{"formula": "a stack of Si3N4 on Si(001)", "case": "interface 1", "xc": "r²SCAN", "remark": "one small model of the interface; the same calculation in HSE06 missed its lab check", "ΔE_V = E_V(Si) − E_V(a-Si3N4) [eV]": 1.17, "CB offset for electrons in silicon at the barrier of amorphous Si3N4, E_C(a-Si3N4) − E_C(Si) [eV]": 1.63}
{"formula": "a-InGaZnO (In:Ga:Zn = 2:1:1)", "case": "O atom (neighbours Ga at 1.82 Å (which has 4 O), In at 2.19 Å (6 O), In at 2.34 Å (6 O), In at 2.35 Å (5 O)), no defects, quench #4, broadening = 1 eV, energy calibrated to expt. ZnO peak", "xc": "r²SCAN with a full core hole", "remark": "such values missed their lab check; a learned potential made the glass", "O K-edge onset energy (σ = 0.25 Mb) [eV]": 532.08, "normalized first moment of the O K-edge XAS spectrum over 528–548 eV [eV]": 538.55, "O K-edge XAS peak position (1st of 2 peaks) [eV]": 535.4, "energy of the 2nd of 2 maxima in the oxygen K-edge X-ray absorption spectrum [eV]": 540.8}
{"formula": "non-crystalline HfO2 with 6.7 surface OH groups per square nanometer", "case": "H2O adsorbed on a full inhibitor layer of butanethiol (bound by BuSH + OH* → C4H9S* + H2O; 3.3 per nm²), cell footprint 1.19 nm²", "xc": "optB88-vdW//r²SCAN+rVV10", "remark": "r2SCAN+rVV10 missed its lab check on layers' densities and losses; one patch of a glass that a learned potential made", "adsorption energy for molecular (undissociated) adsorption, negative if favourable [eV]": -0.59}
{"formula": "a-InGaZnO (In:Ga:Zn = 2:2:1)", "case": "O atom (bonded to 1 In, 2 Ga and 1 Zn; 3.21 Å from the defect) at interstitial H (charge -1; as a hydroxyl; nearest metals Ga at 2.4 Å, In at 2.6 Å, In at 2.7 Å, In at 3.2 Å and In at 3.2 Å)", "xc": "r²SCAN", "remark": "such values missed their lab check; a learned potential made the glass; metals trap two of the electrons, and in HSE06 such forms are almost never as stable as charge +1; includes a lasting rearrangement of the glass", "C_Q (e²qQ/h) of ¹⁷O [MHz]": -2.96, "asymmetry η_Q of the quadrupole coupling tensor": 0.30}
{"formula": "the reaction Ru(Me-amd)(CO)2* → Ru(CO)2* + Me-amd* on Ru(10-15)", "case": "Me-amd: N,N'-dimethylacetamidinate", "xc": "harmonic transition-state theory on optB88-vdW//rev-vdW-DF2", "remark": "the same calculation in rev-vdW-DF2 missed its lab check on barriers", "log10(k_1/s⁻¹), forward step, T = 200 °C": 11.5, "log10(k_1/s⁻¹), forward step, T = 300 °C": 11.8, "log10(k_1/s⁻¹), forward step, T = 400 °C": 12.0, "300 °C reverse rate constant per site at unit coverages, log10(k/s⁻¹)": 9.1}
{"formula": "clean NiSi(010) surface (indexed in Pnma with b as the shortest axis)", "case": "F atom (in F3Si; bonded to Si; one of 3 alike) of reacted SiF4 (split into F3Si (on Si) and F (on Si)), adsorption density 0.89 nm⁻²", "xc": "PBEsol ΔSCF on r²SCAN+rVV10 geometries", "remark": "not checked against measurements; the thin slab distorts; the surface is metastable, as it has a lower form; other products may be lower", "ΔBE(F 1s) vs. F bonded to Si in SiF4(g) (adsorbate-free surface work function Φ added) [eV]": -3.81}
{"formula": "rhodium thermal ALD on the Rh(111) surface by alternating Rh(acac)(CO)2 and SiH4 pulses", "case": "doses: 10 Pa for 2 s then 100 Pa for 10 s, with 5 s purges, acac: acetylacetonate", "xc": "a mean-field microkinetic model on RPBE//rev-vdW-DF2 (worse than guessing on published processes)", "remark": "this model missed its lab check; the model has no sink for the precursor's carbon, so any that stays limits growth; saturation is unsure, as dense layers rebuild the surface; no growth of Rh, with solid Rh3Si4 favoured; that may be false, as this functional puts deposition too far uphill; not yet steady", "net Rh deposition per ALD cycle at 100 °C [atoms/nm²]": 0.00}
{"formula": "one V atom on free-standing monolayer 1H-MoS2 with a 21.8° tilt boundary of pentagons and heptagons, with S-S bonds", "xc": "HSE06+rVV10 on r²SCAN+rVV10 geometries", "remark": "not checked against measurements; a trap on the path costs more to leave; leaving the opening costs more", "energy barrier for passing through the monolayer from the landing site [eV]": 0.07}
{"formula": "substitutional C on the Se site in a freestanding puckered GeSe monolayer", "xc": "rev-vdW-DF2", "remark": "not checked against measurements", "formation energy when neutral (from graphite and solid Se) [eV]": 3.97}
{"formula": "Si(100)-(2×1), with one H on each dimer atom", "case": "N atom (in N2, which has no bond to the surface; bonded to N; one of 2 alike) of reacted N2O (split into N2 (with no bond to the surface) and O (on Si)), coverage 0.85 per nm²", "xc": "r²SCAN on r²SCAN+rVV10 geometries", "remark": "other products may be lower; less sure, as electrons probably drifted into a level that the hole pulls down; a charge-transfer final state, so the main line may lie higher", "final-state partial charge on N from Bader analysis, including the charge of the core hole [e]": -0.59, "gain in QTAIM electron population of the adsorbate due to the core hole (exaggerates the charge transfer)": 0.62}
{"formula": "bare TiN(100)", "case": "reaction [C5HF6O2]* + Ru(tmm)(CO)3 → [C5HF6O2]Ru(tmm)(CO)2* + CO (Ru(tmm)(CO)3 = tricarbonyl(trimethylenemethane)ruthenium) at a full inhibitor layer of hexafluoroacetylacetone (enol) (bound by Hhfac → C5HO2F6* + ½ H2; 2.8 per nm²), 1.78 nm² cell", "xc": "r²SCAN+rVV10", "remark": "not checked against measurements; from a constrained structure, not a true saddle; its electronic state is in doubt", "reaction barrier from the adsorbed state [eV]": 5.55}
{"formula": "gas-phase reaction CH3NCHC(CH2)OH → CH3NCHCCH + H2O", "xc": "RPBE//PBE0-D3(BJ)", "remark": "not checked against measurements", "reaction enthalpy Δ_rH at T = 298 K [kJ mol⁻¹]": 141.8}
{"formula": "wurtzite GaN", "sg": "P63mc, no. 186", "case": "substitutional Cr on the Ga site (Cr_Ga), RTA at 300 K, q = +1, S = 2/2, n_def = 1×10²⁰ cm⁻³, without phonon–carrier scattering", "xc": "PBEsol (partly with r²SCAN force constants) + T-matrix and Boltzmann transport", "remark": "the same calculation in r2SCAN missed its lab check on dopants that give free carriers; the defect's scattering is probably a little low; leaves out scattering by the defect's spin or reorientation; the change in the bonds probably reaches beyond the atoms calculated; from a small supercell, whose images affect the defect strongly", "frequency below which phonons contribute 50% of κ_L [THz]": 2.6, "phonon mean-free-path threshold below which 50% of heat conduction occurs [nm]": 550}
{"formula": "amorphous Si3N4 with 4.3 NH2 and 4.3 NH per nm²", "case": "reaction N-H* + Hf(NO3)4 → N-Hf(NO3)3* + HNO3, 1.16 nm² cell", "xc": "rev-vdW-DF2//r²SCAN+rVV10", "remark": "r2SCAN+rVV10 missed its lab check on barriers; crowded by its periodic images; its edge-sharing tetrahedra may be unusually reactive; one patch of a glass that a learned potential made; the slab has a lower form", "reaction barrier from the adsorbed state [eV]": 1.03, "ΔE‡ relative to the separated reactants [eV]": -0.56}
{"formula": "Hf0.5Zr0.5O2:Al (Pca2₁, 6.25% cation-site substitution, 1.56% of O sites vacant for charge balance)", "case": "(001) film, +2% biaxial strain, Hf15Zr15Al2O63 SQS cell, single domain, axis 1 = long axis, axis 3 ∥ P (fluorite reference)", "xc": "r²SCAN+rVV10", "remark": "not checked against measurements", "stiffness matrix element C44 [GPa]": 73, "stiffness matrix element C55 [GPa]": 30, "stiffness matrix element C66 [GPa]": 77}
{"formula": "gas-phase reaction SiEtCl3 → SiHCl3 + C2H4", "xc": "ωB97M(2)//PBE0-D3(BJ)", "remark": "not checked against measurements", "ΔH^‡(298 K), single step [kJ mol⁻¹]": 359.0}